First-principles data

formula; symmetry; case; method; remark; theoretical energy gap [eV]
orthorhombic Na₃Se₃TaTe; Cmc2₁; -; HSE06 hybrid DFT; -; 1.95
monoclinic Ge₂Te₄Ti; C2/m; -; HSE06 hybrid DFT; -; 0.00
monoclinic Cu₂MnS₃SeSi; Cm; at 7.5 GPa; HSE06 hybrid DFT; -; 2.25
tetragonal AuBiSr; I4₁md; -; HISS+SOC; -; 0.00
rhombohedral GaIn₃Se₃Te; R3m; -2.4% uniaxial strain along [11-20], other dimensions held; HSE06+D3; -; 0.85
monoclinic AgGaMg₂SeTe₃; Cm; Cm order with 50% unlike pairs; CAM-B3LYP; -; 4.02
hexagonal AlFe₆Ge₂; P-62m; -; HSE06 hybrid DFT; doubtful: it relaxed to a cell whose proportions differ from the given one's by over 8%; 0.00
Ba3Cr2O8; R-3m; +2.25% biaxial strain in the (10-10) plane; HSE06 hybrid DFT; -; 2.16
hexagonal CuHfIn; P-62m; -; DFT (PBEsol); -; 0.00
Ag2Te3; Fdd2; -; HSE06 hybrid DFT; -; 0.50
tetragonal GaNi₅P; P4/mmm; +1.6% biaxial strain in the (100) plane; HSE12; -; 0.00
Zr6CSb; R-3; -; r²SCAN+SOC; -; 0.00